Cs2Cu3IrF12 (space group R-3m) | r2SCAN meta-GGA | m_e* (∥ ab) 19 m_e | electron effective mass m_e* along the c direction 5.6 m_e
AlPt2MgCa (space group I-4m2) | r2SCAN meta-GGA | hyperbolic spectral bandwidth Δ(ħω) 0.00 eV | average interband ε₂ between 800 and 2500 nm 28
NbOF3 (niobium oxytrifluoride) (space group Immm) | r2SCAN+rVV10 | d_NN(Nb–F) 1.88 Å | d_NN(Nb–O) 1.91 Å
In4MgSr (space group Immm) | r2SCAN meta-GGA | ρλ figure of merit along the worst transport axis 25.0 ×10⁻¹⁶ Ω m²
Na2Ga2Te3Se (space group C2) | r2SCAN+rVV10 | ΔE(VB1–VB2) 0.48 eV
NaBeInBr4 (space group P21/m) | HSE06 hybrid DFT | calculated band-gap energy 3.99 eV
GaPdRh2Sc4 (space group R-3m) | r2SCAN meta-GGA | Ga 4s orbital occupancy per atom 1.3 | barycentre of the filled part of the Ga 4s band referenced to the Fermi energy -6.73 eV | Ga 4p orbital occupancy per atom 2.7 | barycentre of the filled part of the Ga 4p band referenced to the Fermi energy -2.52 eV
Ca2AcUO6 (space group R3) | HSE06 hybrid DFT | calculated band-gap energy 3.99 eV